{"compound": "α-cristobalite SiO2(101) surface with 4.9 single silanol groups/nm²", "system": "reaction O-BMe2* + NH3 → O-BMe(NH2)* + CH4 (co-reactant's ligand exchange; following O-H* + BMe3 → O-BMe2* + CH4; the grafted B is bonded to one O of the surface), 1.63 nm² cell", "method": "transition-state theory on RPBE//r2SCAN+rVV10", "remark": "r2SCAN+rVV10 missed its lab check on barriers", "log10 of the rate constant of crossing the barrier in s⁻¹ (from the adsorbed state, 300 °C)": -1.7, "log10 of the rate constant of crossing the barrier in s⁻¹ (from the adsorbed state, 400 °C)": 0.3}
{"compound": "amorphous Al2O3 with 7.2×10¹⁴ F atoms/cm²", "system": "ligand transfer F* + Al(C2H5)3 → C2H5* + AlF(C2H5)2, which hands C2H5 to a top Al atom (originally bonded to 2 O and 2 F), 1.11 nm² cell", "method": "transition-state theory on ωB97M-V//r2SCAN+rVV10", "remark": "r2SCAN+rVV10 missed its lab check on barriers; a higher saddle may lie on the way; one patch of a glass that a learned potential made; the products lie above the transition state; the surface is metastable, as it has a lower form", "log10 of the rate constant of crossing the barrier in s⁻¹ (from the adsorbed state, 150 °C)": 5.4, "log10 of the rate constant of crossing the barrier in s⁻¹ (from the adsorbed state, 250 °C)": 6.7, "log10 of the rate constant of crossing the barrier in s⁻¹ (from the adsorbed state, 350 °C)": 7.6}
{"compound": "Ge(001)-(2×1):H surface, apart from the reacting sites", "system": "reaction GeH2* → Ge* + H2(g) (elimination from an adsorbed fragment; the group's H leaves with one of its own H atoms) bridging the two atoms of one dimer (Ge and Ge), 2.56 nm² cell", "method": "transition-state theory on HSE06-D3(BJ)//r2SCAN+rVV10", "remark": "not checked against measurements; the surface rearranged as it relaxed", "log10 of the rate constant of crossing the barrier in s⁻¹ (300 °C)": 3.7, "log10 of the rate constant of crossing the barrier in s⁻¹ (400 °C)": 5.1, "log10 of the rate constant of crossing the barrier in s⁻¹ (500 °C)": 6.1}
{"compound": "clean β-Si3N4(0001) surface", "system": "etch step Br2(g) → Br (on 1 N and 1 Si) + Br (on 1 Si) (Br2 breaking its Br-Br bond), 1.50 nm² cell", "method": "transition-state theory on RPBE//r2SCAN+rVV10", "remark": "not checked against measurements; a lower path may exist; the surface is metastable, as it has a lower form", "log10 of the rate constant of crossing the barrier in s⁻¹ (from the adsorbed state, 25 °C)": 0.3, "log10 of the rate constant of crossing the barrier in s⁻¹ (from the adsorbed state, 250 °C)": 5.6, "log10 of the rate constant of crossing the barrier in s⁻¹ (from the adsorbed state, 600 °C)": 8.3}
{"compound": "Si(110), with one H on each top Si atom", "system": "etch step (*Si)(*SiH)2SiF + HF(g) + H2O(g) → (*Si)(*SiH)SiF2 + *SiH2 + H2O(g) (HF breaking the Si-Si chain bond, with H2O as the proton's relay), 1.25 nm² cell", "method": "transition-state theory on HSE06-D3(BJ)//r2SCAN+rVV10", "remark": "r2SCAN+rVV10 missed its lab check on barriers; a lower path may exist", "log10 of the rate constant of crossing the barrier in s⁻¹ (from the adsorbed state, 25 °C)": -22.0, "log10 of the rate constant of crossing the barrier in s⁻¹ (from the adsorbed state, 250 °C)": -7.8, "log10 of the rate constant of crossing the barrier in s⁻¹ (from the adsorbed state, 600 °C)": -0.3}
{"compound": "Si0.5Ge0.5(100)(2×1) with two Cl per dimer (one on each atom)", "system": "etch step (*Si)SiCl3 + *Ge-Cl → *Si-*Ge + SiCl4(g), where the two that stay were already bonded before the step (SiCl4 leaving, with a neighbour's Cl; once the site has reacted with 2 Cl2), at the Si that starts bonded to Cl at 2.05, Cl at 2.05, Cl at 2.06 and Si at 2.46 Å, whose 2.46 Å bond breaks, 1.22 nm² cell", "method": "transition-state theory on r2SCAN+rVV10", "remark": "this method missed its lab check on barriers; includes the strain of a crowded layer; one random arrangement of the alloy", "log10 of the rate constant of crossing the barrier in s⁻¹ (25 °C)": 2.8, "log10 of the rate constant of crossing the barrier in s⁻¹ (250 °C)": 7.5, "log10 of the rate constant of crossing the barrier in s⁻¹ (600 °C)": 10.1}
{"compound": "bare Pt(111)", "system": "reaction Et* → CH2=CH2* + H* (ligand's decomposition on a metal; following C2H6 → Et* + H), 1.07 nm² cell", "method": "transition-state theory on r2SCAN+rVV10", "remark": "its electronic state is in doubt", "log10 of the rate constant of crossing the barrier in s⁻¹ (100 °C)": 5.4, "log10 of the rate constant of crossing the barrier in s⁻¹ (200 °C)": 6.9, "log10 of the rate constant of crossing the barrier in s⁻¹ (300 °C)": 7.9, "log10 of the rate constant of crossing the barrier in s⁻¹ (400 °C)": 8.6}
{"compound": "uncovered Co(0001) surface", "system": "reaction Cl* + H* → HCl (ligand's removal by adsorbed hydrogen; following HCl → Cl* + H*), 0.84 nm² cell", "method": "transition-state theory on r2SCAN+rVV10", "remark": "not checked against measurements; the products lie above the transition state", "log10 of the rate constant of crossing the barrier in s⁻¹ (100 °C)": -12.7, "log10 of the rate constant of crossing the barrier in s⁻¹ (200 °C)": -6.8, "log10 of the rate constant of crossing the barrier in s⁻¹ (300 °C)": -3.0, "log10 of the rate constant of crossing the barrier in s⁻¹ (400 °C)": -0.3}
{"compound": "H-covered InN(000-1)", "system": "reaction GaCH3(g) + H* → GaH(CH3)* (insertion in a surface bond) at a surface N atom, H on three top atoms in four, 1.30 nm² cell", "method": "transition-state theory on r2SCAN+rVV10", "remark": "not checked against measurements", "log10 of the rate constant of crossing the barrier in s⁻¹ (from the adsorbed state, 400 °C)": 4.9, "log10 of the rate constant of crossing the barrier in s⁻¹ (from the adsorbed state, 550 °C)": 6.5, "log10 of the rate constant of crossing the barrier in s⁻¹ (from the adsorbed state, 700 °C)": 7.5}
{"compound": "fluorinated w-ZnO(10-10) (11.9 F/nm²)", "system": "ligand transfer F* + TiBr4 → Br* + TiFBr3, which hands Br to a top Zn atom (originally bonded to 4 F and 1 O), 1.34 nm² cell", "method": "transition-state theory on ωB97M-V//r2SCAN+rVV10", "remark": "r2SCAN+rVV10 missed its lab check on barriers; a higher saddle may lie on the way; a ligand has nearly transferred in the adsorbed state; a lower path may exist; the barrier may be largely the molecule's release from another site; the surface is metastable, as it has a lower form", "log10 of the rate constant of crossing the barrier in s⁻¹ (from the adsorbed state, 150 °C)": 2.2, "log10 of the rate constant of crossing the barrier in s⁻¹ (from the adsorbed state, 250 °C)": 4.4, "log10 of the rate constant of crossing the barrier in s⁻¹ (from the adsorbed state, 350 °C)": 5.9}
{"compound": "otherwise clean AlN(10-10)", "system": "reaction B(C2H5)3(g) + NH2* → NH(B(C2H5)2)* + C2H6(g) (exchange with a surface group; the two bonds swap partners) at a surface Al atom, a neighbouring N bears H, 1.23 nm² cell", "method": "transition-state theory on rev-vdW-DF2//r2SCAN+rVV10", "remark": "not checked against measurements", "log10 of the rate constant of crossing the barrier in s⁻¹ (from the adsorbed state, 1100 °C)": 7.4, "log10 of the rate constant of crossing the barrier in s⁻¹ (from the adsorbed state, 1350 °C)": 8.4, "log10 of the rate constant of crossing the barrier in s⁻¹ (from the adsorbed state, 1600 °C)": 9.2}